{"compound": "isolated neutral Fe–Ga atom pair", "system": "lowest electronic state found", "method": "scalar-relativistic r2SCAN", "highest occupied molecular orbital energy at a separation of 1.2 Å [eV]": -3.98, "highest occupied molecular orbital energy at a separation of 1.3 Å [eV]": -4.07, "highest occupied molecular orbital energy at a separation of 1.4 Å [eV]": -4.17, "highest occupied molecular orbital energy at a separation of 1.5 Å [eV]": -3.97, "highest occupied molecular orbital energy at a separation of 1.6 Å [eV]": -3.67, "highest occupied molecular orbital energy at a separation of 1.8 Å [eV]": -3.35}
{"compound": "isolated neutral Na–Ar atom pair", "system": "lowest electronic state found", "method": "scalar-relativistic r2SCAN", "highest occupied molecular orbital energy at a separation of 0.125 Å [eV]": -3.97, "highest occupied molecular orbital energy at a separation of 0.15 Å [eV]": -4.28, "highest occupied molecular orbital energy at a separation of 0.2 Å [eV]": -4.66, "highest occupied molecular orbital energy at a separation of 0.25 Å [eV]": -4.70, "highest occupied molecular orbital energy at a separation of 0.3 Å [eV]": -5.07, "highest occupied molecular orbital energy at a separation of 0.35 Å [eV]": -5.39}